Formula & Case & Functional & Remark & log10 of the forward rate constant in s⁻¹ at 200 °C & log10 of the forward rate constant in s⁻¹ at 300 °C & log10 of the forward rate constant in s⁻¹ at 400 °C \\
\hline
the reaction Ru(CO)* → Ru* + CO* on Ru(0001) precovered with 9.8 CO per nm² & 1.02 nm² cell & harmonic transition-state theory on r2SCAN+rVV10//rev-vdW-DF2 & the same calculation in rev-vdW-DF2 missed its lab check on clean surfaces' barriers; an adsorbed state may be short-lived; only an estimate, as no saddle converged; may be too fast, as any rise to the separated fragments isn't counted & 10.9 & 11.2 & 11.5 \\